Calculated properties

We ran PBEsol+DMFT on In substituting for Fe in FeIr3 (Pm-3m) (1 in 8) and found that its largest screened d-shell local moment in the paramagnetic phase is 1.088 Bohr magnetons and its highest instantaneous on-site magnetic moment of the d electrons is 2.107 Bohr magnetons.
We ran r²SCAN+D3(BJ)-ATM on the (110) surface plane of Ag2Ba4Pt (C2/m, monoclinic) (9.0 Å thick film) and found that its E_surf is 0.63 J m-2.
We ran HSEsol on the (001) surface plane of Cu4Ni4Pd (I4/mmm, tetragonal) (5.3 Å thick film) (remark: doubtful: it includes the strain energy of another functional's geometry) and found that its E_surf is 1.46 J m-2.
When the (11-20) surface plane of CoNiPt2 (R-3m, rhombohedral) (4.0 Å thick film) is calculated with HSE06, the density of states within about 0.2 eV of the Fermi energy is 0.268 states/eV per atom, the spin polarisation near the Fermi level is 36.51 % and the highest spin magnetic moment among all atomic sites is 2.408 Bohr magnetons.
We ran HSE06 on the (110) surface of ZnO (I4/m) (11.6 Å film) and found that its mean nearest-neighbor separation is 1.909 Å, its geometric slab thickness excluding atomic radii is 9.551 Å and its shortest interatomic contact is 1.887 Å.
When the Sb_Ti^{0} defect (14-fold site) in CoSb2Ti6 (P-62m, hexagonal) (27 atoms per supercell) is calculated with r²SCAN+rVV10, the density of states within about 0.4 eV of the Fermi energy is 0.793 states/eV per atom.
When CdS2Te2Zn3 (P3m1, trigonal) is calculated with Stillinger-Weber (force field) (remark: without LO-TO splitting), the maximum zone-center phonon frequency (no LO-TO splitting) is 421 cm⁻¹.
When Hf3Ti3Al2 (Pmm2) is calculated with r2SCAN, the unit-cell edge length a is 4.800 Å, the lattice parameter b is 5.821 Å, the lattice constant c is 5.315 Å, the ρ_calc is 8.197 g/cc, the mean nearest-neighbor separation is 2.874 Å and the avg. distance from Al to its 12 NNs is 2.964 Å.
We ran r²SCAN+rVV10 on the (100) surface plane of Ni2Sc2Si (Immm, orthorhombic) (3.9 Å thick film) and found that its E_surf is 2.05 J m-2.
When the (101) surface plane of HfMo4Ta5 (P4/mmm, tetragonal) (6.3 Å thick film) is calculated with HISS, the computed bandgap is 0.00 eV.
We ran PBEsol on the (10-10) surface plane of Cu4Mg3Zr (R-3m, rhombohedral) (3.8 Å thick film) and found that its E_vac − E_F is 3.41 eV.
When C8Hf2Nb5Sc (Cmmm, orthorhombic) (two widely spaced dopants) is calculated with HSE06, the density of states within about 0.4 eV of the Fermi energy is 0.238 states/eV per atom.
We ran PBEsol on the (110) surface plane of CoNi4Rh4 (I4/mmm, tetragonal) (10.8 Å thick film) (remark: doubtful) and found that its E_surf is 2.26 J m-2.
When the Pd_Pt defect in Al2CuPtRu2 (P4/mmm, tetragonal) (1 in every 4 substituted) is calculated with PBEsol, the energy of substitution is 0.13 eV.
When the W_Zr defect (site 1 of 2) in B2Co3Zr (R-3m, rhombohedral) (1 in every 6 substituted) is calculated with PET-OMat-S (machine-learned potential), the energy of substitution is 1.48 eV.
We ran r2SCAN on the Zn_i^{0} defect in Ag4LaZn8 (C2/m, monoclinic) (26-atom supercell, elemental reference states) and found that its E_f is -0.87 eV.
We ran SOGGA11 on Ba6SeS4 (C2/m) and found that its E_f is -1.73 eV/atom.
We ran PET-MAD-S 1.6 (machine-learned potential) on AsHKNa (P3m1, trigonal) and found that its V/N is 24.2 Å^3/atom.
When a (110) film of Cs2CrF6 (about 13 Å thick, with H for the outermost F) is calculated with PBEsol+DMFT, the largest screened d-shell local moment in the paramagnetic phase is 2.889 Bohr magnetons and the highest instantaneous on-site magnetic moment of the d electrons is 3.013 Bohr magnetons.
We ran HISS on GeSi9Sn2 (P3m1, trigonal) and found that its density of states within about 0.4 eV of the Fermi energy is 0.041 states/eV per atom.
We ran PBEsol on a neutral In-on-Ga antisite (site 3 of 3) in In3Ga3Al2N8 (Pm) (32-atom cell) and found that its computed maximum bandgap in the neighbourhood of the Fermi energy is 1.030 eV and its computed HOMO-LUMO gap is 1.030 eV.
When a sheet of HfZrS2Se2 is calculated with r2SCAN, the VBM depth below vacuum is 6.26 eV.
We ran Stillinger-Weber (force field) on CdHg4S2Se3 (I-4m2) and found that its bulk modulus B is 56 GPa.
We ran HSE06 on the C_P defect in Cs2P2Pt (C2/c, monoclinic) (1 in every 12 substituted) and found that its total spin magnetic moment of the cell is 1 Bohr magnetons and its highest spin magnetic moment among all atomic sites is 0.185 Bohr magnetons.